Formula	Space group	Functional	Atomic volume [Å³/atom]
Ho6Ni2Ga	Immm	r²SCAN	23.7